Computed values

amorphous In-Zn mixed oxide with a molar In-to-Zn ratio of 5:1, O atom (bonded to 4 In; 2.67 Å from the defect) at an O vacancy (charge 0; the missing O was bonded to 3 In; nearest metals In at 2.3 Å, In at 2.3 Å, In at 2.4 Å, In at 2.8 Å and In at 3.2 Å) | DFT-r2SCAN (remark: not checked against measurements; a learned potential made the glass; with the core hole its sign may differ) | initial-state chemical shift of the O 1s binding energy from its mean in the defect-free film: 0.34 eV | initial-state O 1s core-level binding energy shift relative to the same atom in the defect-free structure: 0.27 eV
amorphous In-Ga-Zn oxide (In:Ga:Zn = 1:4:1), O atom (neighbours Ga at 1.82 Å (which has 4 O), Zn at 1.93 Å (3 O), In at 2.11 Å (6 O)), defect-free, quenched sample 4 | DFT-r2SCAN (remark: not checked against measurements; a learned potential made the glass) | initial-state chemical shift of the O 1s binding energy from its mean in the defect-free film: -0.58 eV
amorphous In-Ga mixed oxide with a molar In-to-Ga ratio of 1:2, O atom (bonded to 1 In and 2 Ga; 2.37 Å from the defect) at interstitial H (charge +1; as a hydroxyl; nearest metals Ga at 2.5 Å, Ga at 2.7 Å, Ga at 2.7 Å, In at 2.7 Å and Ga at 3.3 Å) | DFT-r2SCAN (remark: not checked against measurements; a learned potential made the glass; without the cell's charged background, about 0.2 eV higher per unit of positive charge; with the core hole its sign may differ) | initial-state chemical shift of the O 1s binding energy from its mean in the defect-free film: 0.20 eV | initial-state O 1s core-level binding energy shift relative to the same atom in the defect-free structure: 0.15 eV
amorphous In-Zn oxide (In:Zn = 2:1), O atom (bonded to 4 In; 3.29 Å from the defect) at an O vacancy holding two H (charge +2; as one H on metal and a hydroxyl; the missing O was bonded to 2 In and 2 Zn; nearest metals Zn at 2.2 Å, In at 2.2 Å, Zn at 2.3 Å, In at 2.6 Å and In at 2.9 Å) | DFT-r2SCAN (remark: not checked against measurements; a learned potential made the glass; includes a lasting rearrangement of the glass; without the cell's charged background, about 0.2 eV higher per unit of positive charge; with the core hole its sign may differ) | initial-state chemical shift of the O 1s binding energy from its mean in the defect-free film: -0.25 eV | initial-state O 1s core-level binding energy shift relative to the same atom in the defect-free structure: -0.03 eV
amorphous In-Zn oxide (In:Zn = 1:2), O atom (bonded to 1 In and 3 Zn; 3.12 Å from the defect) at an O vacancy holding two H (charge 0; as two H on metals; the missing O was bonded to 2 In and 1 Zn; nearest metals Zn at 1.8 Å, In at 1.9 Å, In at 2.4 Å, In at 3.1 Å and Zn at 3.6 Å) | DFT-r2SCAN (remark: not checked against measurements; a learned potential made the glass; with the core hole its sign may differ) | initial-state chemical shift of the O 1s binding energy from its mean in the defect-free film: -0.10 eV | initial-state O 1s core-level binding energy shift relative to the same atom in the defect-free structure: 0.03 eV
amorphous In-Ga-Zn-O (In:Ga:Zn = 2:1:3), O atom (bonded to 4 Zn; 2.26 Å from the defect) at interstitial H (charge +1; as a hydroxyl; nearest metals Zn at 2.2 Å, Zn at 2.4 Å, Zn at 2.4 Å, Zn at 2.5 Å and Zn at 3.2 Å) | DFT-r2SCAN (remark: not checked against measurements; a learned potential made the glass; includes a lasting rearrangement of the glass; without the cell's charged background, about 0.2 eV higher per unit of positive charge; with the core hole its sign may differ) | initial-state chemical shift of the O 1s binding energy from its mean in the defect-free film: 0.03 eV | initial-state O 1s core-level binding energy shift relative to the same atom in the defect-free structure: 0.28 eV
amorphous In-Ga-Zn oxide (In:Ga:Zn = 1:1:2), O atom (bonded to 1 In, 1 Ga and 2 Zn; 2.92 Å from the defect) at an O vacancy holding one H (charge -1; as H on metal; the missing O was bonded to 1 In, 1 Ga and 1 Zn; nearest metals Ga at 1.7 Å, In at 2.2 Å, Zn at 2.4 Å, Zn at 3.1 Å and Zn at 3.2 Å) | DFT-r2SCAN (remark: not checked against measurements; a learned potential made the glass; it may ionize in a larger cell; metals trap two of the electrons, and in HSE06 such forms are almost never as stable as charge +1; without the cell's charged background, about 0.2 eV higher per unit of positive charge; with the core hole its sign may differ) | initial-state chemical shift of the O 1s binding energy from its mean in the defect-free film: 0.19 eV | initial-state O 1s core-level binding energy shift relative to the same atom in the defect-free structure: -0.06 eV
amorphous In-Ga-Zn-O (In:Ga:Zn = 1:3:2), O atom (bonded to 1 In, 2 Ga and 1 Zn; to 2 Ga and 1 Zn without the defect; 2.50 Å from the defect) at an O vacancy holding two H (charge 0; as two H on metals; the missing O was bonded to 2 Ga and 2 Zn; nearest metals Zn at 1.9 Å, Ga at 2.0 Å, Ga at 2.1 Å, Zn at 2.4 Å and Zn at 3.4 Å) | DFT-r2SCAN (remark: not checked against measurements; a learned potential made the glass; with the core hole its sign may differ) | initial-state chemical shift of the O 1s binding energy from its mean in the defect-free film: 0.20 eV | initial-state O 1s core-level binding energy shift relative to the same atom in the defect-free structure: 0.03 eV
amorphous In-Zn mixed oxide with a molar In-to-Zn ratio of 1:5, O atom (bonded to 1 In and 3 Zn; 3.15 Å from the defect) at interstitial H (charge -1; as H on metal; nearest metals Zn at 1.6 Å, Zn at 1.8 Å, Zn at 2.2 Å, Zn at 3.3 Å and Zn at 3.3 Å) | DFT-r2SCAN (remark: not checked against measurements; a learned potential made the glass; usually not the lowest form at this charge; includes a lasting rearrangement of the glass; without the cell's charged background, about 0.2 eV higher per unit of positive charge; with the core hole its sign may differ) | initial-state chemical shift of the O 1s binding energy from its mean in the defect-free film: 0.01 eV | initial-state O 1s core-level binding energy shift relative to the same atom in the defect-free structure: -0.02 eV
amorphous In-Ga-Zn-O (In:Ga:Zn = 2:3:1), O atom (bonded to 1 In, 1 Ga and 1 Zn; 3.73 Å from the defect) at an O vacancy holding one H (charge -1; as H on metal; the missing O was bonded to 2 In, 1 Ga and 1 Zn; nearest metals In at 1.7 Å, Zn at 2.2 Å, Ga at 2.3 Å, In at 3.1 Å and Ga at 3.4 Å) | DFT-r2SCAN (remark: not checked against measurements; a learned potential made the glass; it may ionize in a larger cell; metals trap two of the electrons, and in HSE06 such forms are almost never as stable as charge +1; without the cell's charged background, about 0.2 eV higher per unit of positive charge; with the core hole its sign may differ) | initial-state chemical shift of the O 1s binding energy from its mean in the defect-free film: -0.15 eV | initial-state O 1s core-level binding energy shift relative to the same atom in the defect-free structure: 0.26 eV
amorphous In-Ga-Zn-O (In:Ga:Zn = 5:1:3), O atom (bonded to 3 In and 1 Zn; 2.50 Å from the defect) at interstitial H (charge +1; as a hydroxyl; nearest metals In at 2.6 Å, In at 2.6 Å, In at 2.7 Å, In at 2.7 Å and In at 2.8 Å) | DFT-r2SCAN (remark: not checked against measurements; a learned potential made the glass; without the cell's charged background, about 0.2 eV higher per unit of positive charge; with the core hole its sign may differ) | initial-state chemical shift of the O 1s binding energy from its mean in the defect-free film: 0.31 eV | initial-state O 1s core-level binding energy shift relative to the same atom in the defect-free structure: 0.02 eV
amorphous In-Zn mixed oxide with a molar In-to-Zn ratio of 1:3, O atom (bonded to 2 In and 1 Zn; 3.20 Å from the defect) at an O vacancy (charge +2; the missing O was bonded to 4 Zn; nearest metals Zn at 1.9 Å, Zn at 2.1 Å, Zn at 2.4 Å, Zn at 2.9 Å and Zn at 2.9 Å) | DFT-r2SCAN (remark: not checked against measurements; a learned potential made the glass; without the cell's charged background, about 0.2 eV higher per unit of positive charge; with the core hole its sign may differ) | initial-state chemical shift of the O 1s binding energy from its mean in the defect-free film: -0.27 eV | initial-state O 1s core-level binding energy shift relative to the same atom in the defect-free structure: -0.14 eV
InGaZnO4 in a low-density amorphous state at 5.24 g/cm³, interstitial H (charge +1) | DFT-r2SCAN (remark: not checked against measurements; a learned potential made the glass; without the cell's charged background, about 0.2 eV higher per unit of positive charge; with the core hole its sign may differ; some sites aren't minima in HSE06; some sites include a lasting rearrangement of the glass) | initial-state ΔE_B(O 1s) (mean for non-hydroxyl O within 4 Å of the defect, referenced to the same atoms in the defect-free cell, averaged over 36 sites): 0.12 eV | initial-state O 1s BE shift (avg. over non-OH O within 4 Å of the defect vs. same atoms without it, min. of 36 sites): -0.07 eV | initial-state O 1s binding energy shift (averaged over non-hydroxyl O within 4 Å of the defect, relative to the same atoms in the defect-free structure, maximum of 36 sites): 0.23 eV
amorphous Ga-Zn mixed oxide with a molar Ga-to-Zn ratio of 5:1, O atom (bonded to 3 Ga; 3.38 Å from the defect) at interstitial H (charge -1; as a hydroxyl; nearest metals Ga at 2.4 Å, Ga at 2.5 Å, Ga at 2.6 Å, Ga at 2.6 Å and Ga at 2.9 Å) | DFT-r2SCAN (remark: not checked against measurements; a learned potential made the glass; metals trap two of the electrons; includes a lasting rearrangement of the glass; without the cell's charged background, about 0.2 eV higher per unit of positive charge; with the core hole its sign may differ) | initial-state chemical shift of the O 1s binding energy from its mean in the defect-free film: 0.08 eV | initial-state O 1s core-level binding energy shift relative to the same atom in the defect-free structure: 0.10 eV
amorphous In-Ga-Zn-O (In:Ga:Zn = 3:2:1), O atom (bonded to 2 In, 1 Ga and 1 Zn; 3.39 Å from the defect) at interstitial H (charge +1; as a hydroxyl; nearest metals Ga at 2.4 Å, In at 2.5 Å, In at 2.8 Å, In at 2.9 Å and In at 3.0 Å) | DFT-r2SCAN (remark: not checked against measurements; a learned potential made the glass; without the cell's charged background, about 0.2 eV higher per unit of positive charge; with the core hole its sign may differ) | initial-state chemical shift of the O 1s binding energy from its mean in the defect-free film: 0.57 eV | initial-state O 1s core-level binding energy shift relative to the same atom in the defect-free structure: 0.44 eV
amorphous In-Ga-Zn-O (In:Ga:Zn = 1:3:6), O atom (bonded to 4 Zn; 3.69 Å from the defect) at an O vacancy (charge +2; the missing O was bonded to 1 Ga and 2 Zn; nearest metals Zn at 1.8 Å, Ga at 2.4 Å, Zn at 2.5 Å, Zn at 2.7 Å and Ga at 2.8 Å) | DFT-r2SCAN (remark: not checked against measurements; a learned potential made the glass; includes a lasting rearrangement of the glass; without the cell's charged background, about 0.2 eV higher per unit of positive charge; with the core hole its sign may differ) | initial-state chemical shift of the O 1s binding energy from its mean in the defect-free film: 0.31 eV | initial-state O 1s core-level binding energy shift relative to the same atom in the defect-free structure: -0.20 eV
amorphous In-Ga-Zn-O (In:Ga:Zn = 2:1:2), O atom (bonded to 3 In; 2.97 Å from the defect) at an O vacancy holding one H (charge +1; as H on metal; the missing O was bonded to 3 In and 1 Zn; nearest metals In at 1.8 Å, Zn at 2.0 Å, In at 2.2 Å, Ga at 3.5 Å and Zn at 3.7 Å) | DFT-r2SCAN (remark: not checked against measurements; a learned potential made the glass; includes a lasting rearrangement of the glass; without the cell's charged background, about 0.2 eV higher per unit of positive charge; with the core hole its sign may differ) | initial-state chemical shift of the O 1s binding energy from its mean in the defect-free film: -0.46 eV | initial-state O 1s core-level binding energy shift relative to the same atom in the defect-free structure: 0.12 eV
amorphous Ga-Zn mixed oxide with a molar Ga-to-Zn ratio of 2:1, O atom (bonded to 3 Ga; 3.29 Å from the defect) at an O vacancy (charge 0; the missing O was bonded to 2 Ga and 1 Zn; nearest metals Ga at 1.4 Å, Zn at 1.7 Å, Ga at 1.8 Å, Zn at 3.3 Å and Ga at 3.5 Å) | DFT-r2SCAN (remark: not checked against measurements; a learned potential made the glass; with the core hole its sign may differ) | initial-state chemical shift of the O 1s binding energy from its mean in the defect-free film: -0.02 eV | initial-state O 1s core-level binding energy shift relative to the same atom in the defect-free structure: 0.01 eV
amorphous In-Ga mixed oxide with a molar In-to-Ga ratio of 3:1, O atom (neighbours In at 2.07 Å (which has 6 O), In at 2.14 Å (6 O), In at 2.15 Å (5 O), In at 2.61 Å (7 O); 2.58 Å from the defect) at interstitial H (charge -1; as H on metal; nearest metals In at 1.9 Å, In at 1.9 Å, In at 2.4 Å, In at 3.1 Å and In at 3.2 Å) | DFT-r2SCAN (remark: not checked against measurements; a learned potential made the glass; usually not the lowest form at this charge; without the cell's charged background, about 0.2 eV higher per unit of positive charge; with the core hole its sign may differ) | initial-state chemical shift of the O 1s binding energy from its mean in the defect-free film: -0.50 eV | initial-state O 1s core-level binding energy shift relative to the same atom in the defect-free structure: -0.60 eV
amorphous In-Ga-Zn-O (In:Ga:Zn = 3:1:1), O atom (bonded to 4 In; 2.86 Å from the defect) at interstitial H (charge -1; as a hydroxyl; nearest metals Ga at 2.4 Å, Zn at 2.5 Å, In at 2.6 Å, In at 2.8 Å and In at 2.9 Å) | DFT-r2SCAN (remark: not checked against measurements; a learned potential made the glass; it may ionize in a larger cell; metals trap two of the electrons, and in HSE06 such forms are almost never as stable as charge +1; includes a lasting rearrangement of the glass; without the cell's charged background, about 0.2 eV higher per unit of positive charge; with the core hole its sign may differ) | initial-state chemical shift of the O 1s binding energy from its mean in the defect-free film: 0.67 eV | initial-state O 1s core-level binding energy shift relative to the same atom in the defect-free structure: 0.06 eV
amorphous In-Ga mixed oxide with a molar In-to-Ga ratio of 2:1, O atom (bonded to 3 In; 1.86 Å from the defect) at interstitial H (charge +1; as a hydroxyl; nearest metals Ga at 2.5 Å, In at 2.7 Å, In at 2.8 Å, Ga at 3.1 Å and In at 3.1 Å) | DFT-r2SCAN (remark: not checked against measurements; a learned potential made the glass; includes a lasting rearrangement of the glass; without the cell's charged background, about 0.2 eV higher per unit of positive charge; with the core hole its sign may differ) | initial-state chemical shift of the O 1s binding energy from its mean in the defect-free film: 0.01 eV | initial-state O 1s core-level binding energy shift relative to the same atom in the defect-free structure: 0.25 eV
amorphous In-Ga-Zn-O (In:Ga:Zn = 10:1:1), O atom (bonded to 3 In and 1 Ga; 3.65 Å from the defect) at an O vacancy (charge +2; the missing O was bonded to 4 In; nearest metals In at 2.1 Å, In at 2.2 Å, In at 2.5 Å, In at 2.7 Å and In at 3.0 Å) | DFT-r2SCAN (remark: not checked against measurements; a learned potential made the glass; includes a lasting rearrangement of the glass; without the cell's charged background, about 0.2 eV higher per unit of positive charge; with the core hole its sign may differ) | initial-state chemical shift of the O 1s binding energy from its mean in the defect-free film: 0.58 eV | initial-state O 1s core-level binding energy shift relative to the same atom in the defect-free structure: 0.13 eV
amorphous Ga-Zn mixed oxide with a molar Ga-to-Zn ratio of 1:5, O atom (bonded to 5 Zn; 2.47 Å from the defect) at an O vacancy (charge 0; the missing O was bonded to 4 Zn; nearest metals Zn at 1.6 Å, Zn at 1.7 Å, Zn at 1.9 Å, Zn at 2.4 Å and Zn at 3.1 Å) | DFT-r2SCAN (remark: not checked against measurements; a learned potential made the glass; with the core hole its sign may differ) | initial-state chemical shift of the O 1s binding energy from its mean in the defect-free film: -0.23 eV | initial-state O 1s core-level binding energy shift relative to the same atom in the defect-free structure: 0.04 eV
amorphous In-Ga-Zn-O (In:Ga:Zn = 1:1:4), O atom (bonded to 4 Zn; 3.12 Å from the defect) at interstitial H (charge -1; as a hydroxyl; nearest metals Zn at 2.5 Å, Zn at 2.7 Å, Zn at 2.8 Å, Zn at 2.8 Å and Ga at 3.0 Å) | DFT-r2SCAN (remark: not checked against measurements; a learned potential made the glass; metals trap two of the electrons, and in HSE06 such forms are almost never as stable as charge +1; without the cell's charged background, about 0.2 eV higher per unit of positive charge; with the core hole its sign may differ) | initial-state chemical shift of the O 1s binding energy from its mean in the defect-free film: 0.19 eV | initial-state O 1s core-level binding energy shift relative to the same atom in the defect-free structure: -0.02 eV
amorphous Ga-Zn oxide (Ga:Zn = 1:2), O atom (bonded to 1 Ga and 2 Zn; to 2 Ga and 1 Zn without the defect; 3.77 Å from the defect) at interstitial H (charge -1; as a hydroxyl; nearest metals Zn at 2.2 Å, Zn at 2.4 Å, Zn at 2.4 Å, Zn at 2.5 Å and Zn at 2.6 Å) | DFT-r2SCAN (remark: not checked against measurements; a learned potential made the glass; metals trap two of the electrons, and in HSE06 such forms are almost never as stable as charge +1; includes a lasting rearrangement of the glass; without the cell's charged background, about 0.2 eV higher per unit of positive charge; with the core hole its sign may differ) | initial-state chemical shift of the O 1s binding energy from its mean in the defect-free film: -0.74 eV | initial-state O 1s core-level binding energy shift relative to the same atom in the defect-free structure: -0.99 eV
amorphous In-Ga mixed oxide with a molar In-to-Ga ratio of 1:5, O atom (bonded to 3 Ga; 2.69 Å from the defect) at interstitial H (charge -1; as H on metal; nearest metals Ga at 1.6 Å, Ga at 2.3 Å, Ga at 2.4 Å, Ga at 2.9 Å and In at 3.2 Å) | DFT-r2SCAN (remark: not checked against measurements; a learned potential made the glass; usually not the lowest form at this charge; without the cell's charged background, about 0.2 eV higher per unit of positive charge; with the core hole its sign may differ) | initial-state chemical shift of the O 1s binding energy from its mean in the defect-free film: 0.31 eV | initial-state O 1s core-level binding energy shift relative to the same atom in the defect-free structure: -0.04 eV
non-crystalline Ga2O3, O atom (bonded to 3 Ga; 2.77 Å from the defect) at an O vacancy with one H 3.0 Å away (charge -1; as H on metal; the missing O was bonded to 3 Ga; the metals nearest to the vacant site are Ga at 1.0 Å, Ga at 1.8 Å, Ga at 2.5 Å, Ga at 3.0 Å and Ga at 3.2 Å) | DFT-r2SCAN (remark: not checked against measurements; a learned potential made the glass; metals trap two of the electrons; includes a lasting rearrangement of the glass; without the cell's charged background, about 0.2 eV higher per unit of positive charge; with the core hole its sign may differ) | initial-state chemical shift of the O 1s binding energy from its mean in the defect-free film: -0.44 eV | initial-state O 1s core-level binding energy shift relative to the same atom in the defect-free structure: -0.34 eV
amorphous Ga-Zn oxide (Ga:Zn = 1:1), O atom (bonded to 2 Ga and 1 Zn; 3.13 Å from the defect) at an O vacancy (charge 0; the missing O was bonded to 2 Ga and 1 Zn; nearest metals Ga at 1.5 Å, Ga at 1.7 Å, Ga at 3.5 Å, Ga at 3.6 Å and Zn at 3.6 Å) | DFT-r2SCAN (remark: not checked against measurements; a learned potential made the glass; includes a lasting rearrangement of the glass; with the core hole its sign may differ) | initial-state chemical shift of the O 1s binding energy from its mean in the defect-free film: -0.14 eV | initial-state O 1s core-level binding energy shift relative to the same atom in the defect-free structure: -0.20 eV
amorphous In-Ga oxide (In:Ga = 1:1), O atom (bonded to 1 In and 2 Ga; 3.61 Å from the defect) at interstitial H (charge -1; as a hydroxyl; nearest metals Ga at 2.3 Å, Ga at 2.5 Å, In at 2.5 Å, In at 3.2 Å and In at 3.2 Å) | DFT-r2SCAN (remark: not checked against measurements; a learned potential made the glass; metals trap two of the electrons, and in HSE06 such forms are almost never as stable as charge +1; includes a lasting rearrangement of the glass; without the cell's charged background, about 0.2 eV higher per unit of positive charge; with the core hole its sign may differ) | initial-state chemical shift of the O 1s binding energy from its mean in the defect-free film: -0.11 eV | initial-state O 1s core-level binding energy shift relative to the same atom in the defect-free structure: -0.42 eV
amorphous In-Ga-Zn oxide (In:Ga:Zn = 1:2:1), O atom (bonded to 1 In, 1 Ga and 2 Zn; to 1 In, 1 Ga and 1 Zn without the defect; 3.97 Å from the defect) at interstitial H (charge -1; as H on metal; nearest metals Ga at 1.6 Å, Zn at 2.2 Å, Zn at 2.6 Å, Ga at 3.1 Å and Ga at 3.2 Å) | DFT-r2SCAN (remark: not checked against measurements; a learned potential made the glass; usually not the lowest form at this charge; includes a lasting rearrangement of the glass; without the cell's charged background, about 0.2 eV higher per unit of positive charge; with the core hole its sign may differ) | initial-state chemical shift of the O 1s binding energy from its mean in the defect-free film: -0.49 eV | initial-state O 1s core-level binding energy shift relative to the same atom in the defect-free structure: 0.13 eV
amorphous In-Ga-Zn-O (In:Ga:Zn = 3:1:2), O atom (bonded to 2 In and 1 Ga; 3.96 Å from the defect) at interstitial H (charge +1; as a hydroxyl; nearest metals Zn at 2.3 Å, Zn at 2.5 Å, Zn at 2.8 Å, Ga at 3.1 Å and Zn at 3.1 Å) | DFT-r2SCAN (remark: not checked against measurements; a learned potential made the glass; without the cell's charged background, about 0.2 eV higher per unit of positive charge; with the core hole its sign may differ) | initial-state chemical shift of the O 1s binding energy from its mean in the defect-free film: -0.33 eV | initial-state O 1s core-level binding energy shift relative to the same atom in the defect-free structure: -0.04 eV
amorphous In-Ga-Zn-O (In:Ga:Zn = 2:1:1), O atom (neighbours Ga at 1.88 Å (which has 3 O), In at 2.10 Å (5 O), In at 2.15 Å (5 O); 3.01 Å from the defect) at an O vacancy with one H 2.3 Å away (charge -1; as H on metal; the missing O was bonded to 1 In and 2 Ga; the metals nearest to the vacant site are Ga at 1.7 Å, In at 1.7 Å, Ga at 2.2 Å, Zn at 3.2 Å and In at 3.2 Å) | DFT-r2SCAN (remark: not checked against measurements; a learned potential made the glass; it may ionize in a larger cell; metals trap two of the electrons, and in HSE06 such forms are almost never as stable as charge +1; without the cell's charged background, about 0.2 eV higher per unit of positive charge; with the core hole its sign may differ) | initial-state chemical shift of the O 1s binding energy from its mean in the defect-free film: 0.01 eV | initial-state O 1s core-level binding energy shift relative to the same atom in the defect-free structure: -0.45 eV